Relaxed structures from a DFT study of Si2Cl6 adsorbed on Si-terminated PtSi(011) (axes b < a < c) precovered with 3.8 CH2CHCH2 per nm²

They can include metastable forms and reference structures, such as a clean host or a free molecule. Learned potentials proposed many of the starting structures, and made any amorphous part.

A slab (C18Cl6H30Pt48Si50), relaxed in rev-vdW-DF2 with the first 48 atoms held:
152
Lattice="13.2958 0 0 -5.9615 11.8844 0 0 0 30" pbc="T T F"
Si 6.135 1.099 6
Si 12.101 1.52 6
Si 1.321 4.07 6
Si 7.286 4.491 6
Si -3.494 7.041 6
Si 2.472 7.462 6
Si 4.988 10.012 6
Si -2.342 10.433 6
Pt 3.877 0.831 6.859
Pt 8.06 2.352 6.859
Pt -0.938 3.802 6.859
Pt 3.245 5.323 6.859
Pt 7.544 6.773 6.859
Pt -1.569 8.294 6.859
Pt 2.729 9.744 6.859
Pt 6.912 11.265 6.859
Pt 10.164 0.376 7.21
Pt 1.167 1.826 7.21
Pt 5.35 3.347 7.21
Pt 9.648 4.797 7.21
Pt 0.535 6.318 7.21
Pt 4.834 7.768 7.21
Pt -4.279 9.289 7.21
Pt 0.019 10.739 7.21
Si 7.906 0.108 8.069
Si 10.422 2.658 8.069
Si 3.091 3.079 8.069
Si 5.607 5.629 8.069
Si -1.723 6.051 8.069
Si 0.793 8.601 8.069
Si 6.758 9.022 8.069
Si -4.021 11.572 8.069
Si 4.608 0.151 9.099
Si 7.124 2.701 9.099
Si -0.206 3.122 9.099
Si 2.31 5.672 9.099
Si 8.275 6.093 9.099
Si -2.505 8.643 9.099
Si 3.461 9.065 9.099
Si 5.977 11.615 9.099
Pt 0.567 0.984 9.958
Pt 4.866 2.433 9.958
Pt 9.049 3.955 9.958
Pt 0.051 5.405 9.958
Pt 4.234 6.926 9.958
Pt 8.533 8.376 9.958
Pt -0.58 9.897 9.958
Pt 3.719 11.347 9.958
Pt -2.693 6.403 10.247
Pt 6.938 0.47 10.279
Pt 11.18 1.955 10.252
Pt 2.121 3.437 10.279
Pt 6.364 4.925 10.253
Pt 1.55 7.904 10.259
Pt 5.793 9.376 10.255
Pt -3.265 10.876 10.252
Si 2.85 1.295 11.078
Si 8.937 1.643 11.089
Si -1.942 4.251 11.083
Si 4.125 4.608 11.082
Si 6.534 7.223 11.093
Si -0.705 7.592 11.079
Si 1.706 10.211 11.083
Si 7.774 10.572 11.093
Si -0.426 1.174 12.314
Si 5.527 1.617 12.293
Si 8.027 4.143 12.303
Si 0.721 4.562 12.279
Si 3.224 7.1 12.289
Si 9.186 7.543 12.274
Si -1.561 10.087 12.287
Si 4.362 10.538 12.29
Pt 10.524 0.974 13.03
Pt 5.702 3.934 13.039
Pt 10.027 5.326 12.972
Pt 0.894 6.887 13.011
Pt 5.196 8.304 12.996
Pt -3.92 9.871 12.986
Pt 3.594 0.388 13.143
Pt 1.548 2.357 13.108
Pt 0.403 11.291 13.096
Pt 7.819 1.859 13.184
Pt -1.213 3.37 13.201
Pt 3.006 4.811 13.171
Pt 7.248 6.34 13.209
Pt -1.83 7.792 13.196
Pt 2.435 9.301 13.156
Pt 6.64 10.759 13.217
Si 1.337 0.101 14.102
Si 3.824 2.684 14.128
Si 9.787 3.116 14.102
Si -0.983 5.67 14.083
Si 4.953 6.084 14.112
Si 7.507 8.637 14.077
Si 0.179 9.029 14.089
Si 2.68 11.619 14.118
C -1.654 7.701 15.508
C 6.875 10.628 15.543
H -2.698 7.866 15.799
C -0.715 8.865 15.778
H 5.836 10.803 15.833
C -5.47 11.776 15.806
H 5.139 0.422 15.894
C -1.12 6.323 15.867
C 7.379 9.233 15.88
H -1.281 9.801 15.917
H -0.06 0.826 16
C 4.266 2.434 15.982
C 9.552 3.341 15.994
C 4.616 6.218 15.997
H 2.417 6.363 15.989
H 3.444 10.296 16.037
C 3.072 11.335 15.979
H 5.241 2.941 16.102
H 9.855 0.125 16.272
H 7.393 3.568 16.309
H 10.479 3.82 16.348
C 4.374 1.011 16.413
H 9.521 2.318 16.402
C 8.342 4.111 16.385
H 4.665 5.172 16.352
H -0.154 6.354 16.39
C 3.32 6.843 16.386
H 5.463 6.761 16.448
H 6.628 8.645 16.429
H 8.329 9.224 16.437
H -1.832 5.736 16.465
H 3.52 2.982 16.581
H -0.051 8.707 16.646
H 1.012 10.884 16.609
H -4.76 11.596 16.63
Cl 0.65 3.552 16.802
C 8.33 5.395 16.763
H 9.248 5.985 16.834
C 1.871 11.525 16.84
H 7.4 5.902 17.022
C 3.202 7.934 17.151
C 3.635 0.433 17.367
H 2.227 8.354 17.405
H 4.078 8.442 17.564
H -2.189 11.268 17.638
C 7.713 0.533 17.83
H 2.876 0.988 17.923
H 8.537 1.194 18.111
H 6.785 0.629 18.395
Si 0.856 3.539 18.844
Cl 2.799 3.974 19.332
Cl 10.808 4.751 19.314
Cl -0.011 7.007 19.386
Cl 0.363 1.671 19.538
Si -0.551 5.094 19.887
Cl -0.38 4.858 21.914

A slab (C18Cl6H30Pt48Si50), relaxed in rev-vdW-DF2 with the first 48 atoms held:
152
Lattice="13.2958 0 0 -5.9615 11.8844 0 0 0 30" pbc="T T F"
Si 6.135 1.099 6
Si 12.101 1.52 6
Si 1.321 4.07 6
Si 7.286 4.491 6
Si -3.494 7.041 6
Si 2.472 7.462 6
Si 4.988 10.012 6
Si -2.342 10.433 6
Pt 3.877 0.831 6.859
Pt 8.06 2.352 6.859
Pt -0.938 3.802 6.859
Pt 3.245 5.323 6.859
Pt 7.544 6.773 6.859
Pt -1.569 8.294 6.859
Pt 2.729 9.744 6.859
Pt 6.912 11.265 6.859
Pt 10.164 0.376 7.21
Pt 1.167 1.826 7.21
Pt 5.35 3.347 7.21
Pt 9.648 4.797 7.21
Pt 0.535 6.318 7.21
Pt 4.834 7.768 7.21
Pt -4.279 9.289 7.21
Pt 0.019 10.739 7.21
Si 7.906 0.108 8.069
Si 10.422 2.658 8.069
Si 3.091 3.079 8.069
Si 5.607 5.629 8.069
Si -1.723 6.051 8.069
Si 0.793 8.601 8.069
Si 6.758 9.022 8.069
Si -4.021 11.572 8.069
Si 4.608 0.151 9.099
Si 7.124 2.701 9.099
Si -0.206 3.122 9.099
Si 2.31 5.672 9.099
Si 8.275 6.093 9.099
Si -2.505 8.643 9.099
Si 3.461 9.065 9.099
Si 5.977 11.615 9.099
Pt 0.567 0.984 9.958
Pt 4.866 2.433 9.958
Pt 9.049 3.955 9.958
Pt 0.051 5.405 9.958
Pt 4.234 6.926 9.958
Pt 8.533 8.376 9.958
Pt -0.58 9.897 9.958
Pt 3.719 11.347 9.958
Pt -2.692 6.403 10.246
Pt 6.938 0.469 10.278
Pt 11.181 1.955 10.256
Pt 2.121 3.437 10.28
Pt 6.364 4.926 10.252
Pt 1.551 7.904 10.26
Pt 5.791 9.378 10.255
Pt -3.266 10.876 10.252
Si 2.849 1.295 11.079
Si 8.939 1.641 11.087
Si -1.941 4.251 11.086
Si 4.124 4.609 11.082
Si 6.532 7.226 11.089
Si -0.704 7.592 11.079
Si 1.704 10.21 11.085
Si 7.773 10.572 11.094
Si -0.429 1.176 12.316
Si 5.526 1.615 12.29
Si 8.029 4.141 12.298
Si 0.722 4.558 12.28
Si 3.223 7.098 12.292
Si 9.185 7.544 12.272
Si -1.564 10.084 12.288
Si 4.359 10.54 12.293
Pt 10.52 0.976 13.04
Pt 5.706 3.935 13.033
Pt 10.026 5.327 12.97
Pt 0.894 6.883 13.013
Pt 5.194 8.304 12.996
Pt -3.921 9.871 12.986
Pt 3.594 0.388 13.143
Pt 1.549 2.357 13.112
Pt 0.398 11.287 13.098
Pt 7.816 1.857 13.175
Pt -1.216 3.37 13.208
Pt 3.009 4.81 13.176
Pt 7.249 6.34 13.199
Pt -1.832 7.787 13.193
Pt 2.433 9.3 13.159
Pt 6.636 10.759 13.216
Si 1.336 0.1 14.101
Si 3.832 2.685 14.13
Si 9.783 3.124 14.109
Si -0.98 5.667 14.084
Si 4.961 6.082 14.113
Si 7.505 8.635 14.077
Si 0.174 9.022 14.094
Si 2.674 11.617 14.118
C -1.666 7.684 15.507
C 6.868 10.628 15.542
H -2.712 7.851 15.79
C -0.722 8.841 15.784
H 5.829 10.806 15.833
C -5.478 11.777 15.801
H 5.089 0.369 15.871
H 7.403 4.162 15.866
C -1.145 6.301 15.868
C 7.373 9.234 15.88
H -1.283 9.778 15.936
H -0.072 0.826 15.987
C 4.315 2.422 15.974
C 9.436 3.336 15.985
C 4.655 6.198 16.004
H 2.458 6.348 16.022
H 3.506 10.334 16.04
C 3.065 11.346 15.981
H 5.321 2.872 16.063
H 9.798 0.19 16.279
H 9.12 2.331 16.314
C 8.386 4.338 16.32
H 4.7 5.147 16.344
C 4.359 0.994 16.398
H -1.885 5.707 16.424
H -0.198 6.319 16.427
C 3.366 6.824 16.413
H 6.62 8.646 16.427
H 8.321 9.226 16.439
H 10.396 3.568 16.477
H 5.515 6.725 16.45
H 3.618 3.006 16.596
H -0.055 8.67 16.648
H 1.05 10.728 16.604
H -4.77 11.602 16.629
Cl 0.719 3.457 16.785
C 1.843 11.45 16.828
C 8.557 5.416 17.095
C 3.253 7.911 17.185
H 7.737 6.109 17.29
C 3.601 0.455 17.36
H 2.28 8.328 17.45
H 9.515 5.638 17.572
H 4.132 8.419 17.593
H -2.278 11.284 17.632
C 7.588 0.466 17.793
H 2.883 1.054 17.924
H 8.338 1.211 18.07
H 6.646 0.49 18.341
Cl 11.232 1.318 18.631
Si 0.665 3.621 18.829
Cl -0.408 5.288 19.358
Cl 2.576 3.78 19.55
Cl 0.818 0.109 19.79
Si -0.407 1.75 19.761
Cl -0.978 2.191 21.676

A slab (C18Cl6H30Pt48Si50), relaxed in rev-vdW-DF2 with the first 48 atoms held:
152
Lattice="13.2958 0 0 -5.9615 11.8844 0 0 0 30" pbc="T T F"
Si 6.135 1.099 6
Si 12.101 1.52 6
Si 1.321 4.07 6
Si 7.286 4.491 6
Si -3.494 7.041 6
Si 2.472 7.462 6
Si 4.988 10.012 6
Si -2.342 10.433 6
Pt 3.877 0.831 6.859
Pt 8.06 2.352 6.859
Pt -0.938 3.802 6.859
Pt 3.245 5.323 6.859
Pt 7.544 6.773 6.859
Pt -1.569 8.294 6.859
Pt 2.729 9.744 6.859
Pt 6.912 11.265 6.859
Pt 10.164 0.376 7.21
Pt 1.167 1.826 7.21
Pt 5.35 3.347 7.21
Pt 9.648 4.797 7.21
Pt 0.535 6.318 7.21
Pt 4.834 7.768 7.21
Pt -4.279 9.289 7.21
Pt 0.019 10.739 7.21
Si 7.906 0.108 8.069
Si 10.422 2.658 8.069
Si 3.091 3.079 8.069
Si 5.607 5.629 8.069
Si -1.723 6.051 8.069
Si 0.793 8.601 8.069
Si 6.758 9.022 8.069
Si -4.021 11.572 8.069
Si 4.608 0.151 9.099
Si 7.124 2.701 9.099
Si -0.206 3.122 9.099
Si 2.31 5.672 9.099
Si 8.275 6.093 9.099
Si -2.505 8.643 9.099
Si 3.461 9.065 9.099
Si 5.977 11.615 9.099
Pt 0.567 0.984 9.958
Pt 4.866 2.433 9.958
Pt 9.049 3.955 9.958
Pt 0.051 5.405 9.958
Pt 4.234 6.926 9.958
Pt 8.533 8.376 9.958
Pt -0.58 9.897 9.958
Pt 3.719 11.347 9.958
Pt -2.692 6.403 10.246
Pt 6.937 0.468 10.278
Pt 11.181 1.955 10.253
Pt 2.121 3.437 10.279
Pt 6.364 4.925 10.254
Pt 1.55 7.904 10.261
Pt 5.792 9.378 10.254
Pt -3.265 10.877 10.252
Si 2.849 1.295 11.081
Si 8.938 1.642 11.084
Si -1.941 4.251 11.085
Si 4.124 4.607 11.083
Si 6.533 7.225 11.087
Si -0.705 7.592 11.081
Si 1.704 10.21 11.085
Si 7.774 10.572 11.092
Si -0.43 1.174 12.316
Si 5.522 1.615 12.293
Si 8.027 4.142 12.298
Si 0.72 4.561 12.28
Si 3.222 7.1 12.289
Si 9.189 7.543 12.271
Si -1.562 10.086 12.29
Si 4.361 10.54 12.291
Pt 10.521 0.977 13.03
Pt 5.701 3.931 13.043
Pt 10.027 5.328 12.971
Pt 0.895 6.885 13.016
Pt 5.197 8.302 12.99
Pt -3.918 9.87 12.983
Pt 3.593 0.389 13.148
Pt 1.544 2.357 13.11
Pt 0.4 11.29 13.1
Pt 7.814 1.858 13.173
Pt -1.216 3.372 13.206
Pt 3.005 4.811 13.172
Pt 7.249 6.336 13.198
Pt -1.828 7.791 13.2
Pt 2.435 9.302 13.159
Pt 6.638 10.755 13.214
Si 1.335 0.096 14.101
Si 3.819 2.686 14.133
Si 9.779 3.122 14.099
Si -0.981 5.67 14.091
Si 4.959 6.083 14.107
Si 7.509 8.63 14.07
Si 0.179 9.026 14.095
Si 2.679 11.623 14.115
C -1.653 7.695 15.518
C 6.874 10.608 15.541
H -2.697 7.869 15.802
C -0.703 8.85 15.791
H 5.834 10.782 15.831
C -5.474 11.758 15.803
H 5.139 0.458 15.936
C -1.137 6.31 15.878
C 7.381 9.214 15.875
H -1.261 9.788 15.948
H -0.07 0.803 15.996
C 4.227 2.456 15.998
C 9.474 3.335 15.978
H 7.346 3.875 16.018
C 4.639 6.223 15.992
H 2.458 6.534 15.991
H 3.475 10.323 16.03
C 3.082 11.353 15.975
H 5.186 2.986 16.143
H 9.854 0.159 16.263
H 9.295 2.311 16.347
C 8.336 4.222 16.34
H 4.601 5.175 16.341
C 4.359 1.039 16.441
H 10.423 3.692 16.41
H -1.874 5.721 16.442
H -0.186 6.324 16.431
H 5.529 6.691 16.444
C 3.397 6.948 16.382
H 6.63 8.621 16.419
H 8.331 9.205 16.431
H 3.451 2.986 16.575
H -0.029 8.677 16.648
H 1.026 10.879 16.602
H -4.764 11.581 16.628
Cl 0.42 3.387 16.809
C 1.883 11.52 16.843
C 8.436 5.393 16.982
C 3.361 8.047 17.142
H 7.554 5.995 17.205
H 9.398 5.789 17.316
C 3.618 0.462 17.395
H 2.421 8.537 17.4
H 4.274 8.492 17.551
H -2.194 11.303 17.681
C 7.724 0.506 17.852
H 2.843 1.016 17.931
H 8.546 1.165 18.144
H 6.798 0.586 18.423
Si 0.021 3.299 18.821
Cl 11.359 3.797 19.174
Cl 3.345 4.523 19.311
Cl 0.348 1.391 19.499
Cl 0.8 6.713 19.469
Si 1.415 4.814 19.929
Cl 1.292 4.53 21.953

A slab (C18Cl6H30Pt48Si50), relaxed in rev-vdW-DF2 with the first 48 atoms held:
152
Lattice="13.2958 0 0 -5.9615 11.8844 0 0 0 30" pbc="T T F"
Si 6.135 1.099 6
Si 12.101 1.52 6
Si 1.321 4.07 6
Si 7.286 4.491 6
Si -3.494 7.041 6
Si 2.472 7.462 6
Si 4.988 10.012 6
Si -2.342 10.433 6
Pt 3.877 0.831 6.859
Pt 8.06 2.352 6.859
Pt -0.938 3.802 6.859
Pt 3.245 5.323 6.859
Pt 7.544 6.773 6.859
Pt -1.569 8.294 6.859
Pt 2.729 9.744 6.859
Pt 6.912 11.265 6.859
Pt 10.164 0.376 7.21
Pt 1.167 1.826 7.21
Pt 5.35 3.347 7.21
Pt 9.648 4.797 7.21
Pt 0.535 6.318 7.21
Pt 4.834 7.768 7.21
Pt -4.279 9.289 7.21
Pt 0.019 10.739 7.21
Si 7.906 0.108 8.069
Si 10.422 2.658 8.069
Si 3.091 3.079 8.069
Si 5.607 5.629 8.069
Si -1.723 6.051 8.069
Si 0.793 8.601 8.069
Si 6.758 9.022 8.069
Si -4.021 11.572 8.069
Si 4.608 0.151 9.099
Si 7.124 2.701 9.099
Si -0.206 3.122 9.099
Si 2.31 5.672 9.099
Si 8.275 6.093 9.099
Si -2.505 8.643 9.099
Si 3.461 9.065 9.099
Si 5.977 11.615 9.099
Pt 0.567 0.984 9.958
Pt 4.866 2.433 9.958
Pt 9.049 3.955 9.958
Pt 0.051 5.405 9.958
Pt 4.234 6.926 9.958
Pt 8.533 8.376 9.958
Pt -0.58 9.897 9.958
Pt 3.719 11.347 9.958
Pt 5.789 9.367 10.25
Pt 6.937 0.471 10.283
Pt 11.174 1.956 10.251
Pt 2.121 3.437 10.291
Pt 6.364 4.929 10.257
Pt -2.693 6.405 10.251
Pt 1.551 7.904 10.258
Pt -3.254 10.872 10.252
Si 7.785 10.562 11.039
Si 2.844 1.297 11.083
Si 8.931 1.647 11.091
Si -1.942 4.251 11.081
Si 4.127 4.61 11.089
Si 6.527 7.226 11.119
Si -0.703 7.592 11.081
Si 1.701 10.211 11.083
Si -0.43 1.192 12.299
Si 5.523 1.625 12.298
Si 8.017 4.155 12.314
Si 0.731 4.561 12.283
Si 3.241 7.118 12.296
Si 9.177 7.53 12.28
Si -1.558 10.089 12.294
Si 4.343 10.542 12.277
Pt 10.523 0.98 13.029
Pt 10.03 5.319 12.974
Pt 0.901 6.89 13.009
Pt 5.205 8.332 13.036
Pt -3.922 9.862 12.974
Pt 3.586 0.394 13.145
Pt 5.694 3.94 13.056
Pt 6.643 10.778 13.093
Pt 0.396 11.297 13.107
Pt 7.816 1.865 13.189
Pt 1.53 2.348 13.158
Pt -1.207 3.375 13.2
Pt 3.006 4.817 13.18
Pt 7.248 6.346 13.236
Pt -1.832 7.792 13.197
Pt 2.428 9.312 13.16
Si 1.308 0.051 14.083
Si 3.812 2.69 14.139
Si 9.787 3.112 14.102
Si -0.973 5.677 14.082
Si 4.951 6.102 14.128
Si 7.494 8.686 14.096
Si 0.178 9.03 14.091
Si 2.685 11.626 14.121
C -1.649 7.699 15.508
H -2.692 7.864 15.802
C -0.707 8.86 15.782
H 5.424 0.61 15.868
C -1.122 6.318 15.869
H -1.27 9.797 15.923
C 4.247 2.463 15.998
C 9.583 3.321 15.999
C 4.589 6.254 16.008
H 2.393 6.455 15.973
C 7.614 9.125 16.032
H 3.54 10.292 15.985
C 7.229 10.522 15.997
H 6.163 10.762 15.991
C 3.155 11.327 15.964
C -5.109 11.619 15.976
H 9.946 0.122 16.222
H 5.12 3.123 16.151
H 0.414 0.683 16.318
H 10.476 3.88 16.322
C 4.591 1.072 16.411
H 9.654 2.302 16.413
C 8.326 3.991 16.424
H 4.611 5.213 16.375
H -1.852 5.733 16.446
H -0.168 6.339 16.416
C 3.304 6.91 16.383
H 8.626 8.927 16.408
H 7.435 3.352 16.455
H 5.441 6.785 16.465
H 6.867 8.473 16.507
H -4.158 11.412 16.489
H 3.408 2.865 16.592
C 8.21 5.293 16.712
H 9.066 5.971 16.665
H -0.043 8.698 16.65
H 1.132 10.852 16.69
Cl 0.473 3.42 16.838
C 1.999 11.493 16.888
H 7.253 5.725 17.005
C 3.206 7.998 17.155
C 3.984 0.389 17.389
H 2.241 8.445 17.4
H 4.091 8.482 17.58
H -1.662 11.264 17.662
C 7.891 0.481 17.9
H 3.168 0.825 17.97
H 8.725 1.143 18.148
H 6.994 0.566 18.515
Si 0.026 3.044 18.805
Cl 11.919 1.544 18.881
Cl 10.605 5.361 19.262
Cl 0.455 6.531 19.458
Cl 1.723 2.444 19.789
Si -0.785 4.958 19.887
Cl -0.792 4.616 21.906
